Simulation summary

Compound, Symmetry, System, Method, Remark, Result
cubic Si, Fd-3m, "substitutional Nb on the Si site at the 30° Shockley partial dislocation, Burgers vector 1/6⟨112⟩, line along ⟨110⟩, glide plane (111), core structure: glide set, with its core atoms paired along the line, one defect per 15.4 Å of line", HSE06 on r2SCAN geometries, the same calculation in r2SCAN missed its lab check, binding energy to the dislocation in charge state 0 (positive = attractive) 1.27 eV; binding energy to the dislocation in charge state +1 (positive = attractive) 1.42 eV; binding energy to the dislocation in charge state -1 (positive = attractive) 0.87 eV
hexagonal SiC, P63mc, "interstitial fluorine at the basal 90° Shockley partial with an silicon core, 4H polytype, Burgers vector 1/3⟨1-100⟩, line along ⟨11-20⟩, glide plane (0001), core structure: glide set, with the double-period reconstruction, one defect per 12.3 Å of line", HSE06 on r2SCAN geometries, the same calculation in r2SCAN missed its lab check in Si, "defect–dislocation interaction energy at EF = Eg/2 above the VBM, attraction counted as positive, charge +1 at the core and -1 in bulk 2.82 eV; binding energy to the dislocation in charge state +1 (positive = attractive) 4.04 eV; binding energy to the dislocation in charge state -1 (positive = attractive) 1.81 eV"
cubic InP, F-43m, "carbon on the phosphorus sublattice at the P-core 90° Shockley partial dislocation, Burgers vector 1/6⟨112⟩, line along ⟨110⟩, glide plane (111), core structure: glide set, with the double-period reconstruction, one defect per 16.7 Å of line", r2SCAN, "this method missed its lab check in Si; includes the potential of a charged line, which depends on the cell", binding energy to the dislocation in charge state -1 (positive = attractive) 0.58 eV
cubic GaAs, F-43m, "As-site Ga at a perfect 60° dislocation with As core, Burgers vector 1/2⟨110⟩, line along ⟨110⟩, glide plane (111), core structure: glide set, with a 5/7 ring and a single period, one defect per 16.0 Å of line", r2SCAN, this method missed its lab check in Si, binding energy to the dislocation (positive = attractive) at a Fermi level 0.16 eV above the VBM 2.56 eV; binding energy to the dislocation (positive = attractive) at a Fermi level 0.72 eV above the VBM 1.52 eV